DD-PBE0 on HSE06 geometries run on beta-gallia (No. 12), vanadium on the Ga site, +1 charge state, spin-1/2, at the Ga site with 6 O neighbors at an average distance of 2.00 Å, near-Cs symmetry finished: net spin on all the Ga atoms = 0.02 electrons, net spin on all the O atoms = -0.01 electrons, net spin on all the V atoms = 0.99 electrons
r²SCAN on HSE06 geometries run on GaP (gallium(III) phosphide), Pd on the Ga site, 0 charge state, S = 3/2, nearly tetrahedral (Td) symmetry (remark: the ground state is unsure) finished: net spin on all the Ga atoms = 0.31 electrons, net spin on all the P atoms = 1.82 electrons, net spin on all the Pd atoms = 0.87 electrons
PBEsol on HSE06 geometries run on MgO (magnesia), complex formed by Ga on the Mg site and Ga on the Mg site, defect charge +1, electron spin 1/2, point symmetry close to C_2v (remark: this charge is never the stable one) finished: net spin on all the Ga atoms = 0.30 electrons, net spin on all the Mg atoms = 0.17 electrons, net spin on all the O atoms = 0.53 electrons
r²SCAN on HSE06 geometries run on GaN (gallium(III) nitride), complex formed by a vacancy on the Ga sublattice and Mn on the Ga site, charge state -3, S = 2, approximately Cs symmetry (remark: may be spin-contaminated) finished: net spin on all the Ga atoms = 0.13 electrons, net spin on all the Mn atoms = 3.83 electrons, net spin on all the N atoms = 0.04 electrons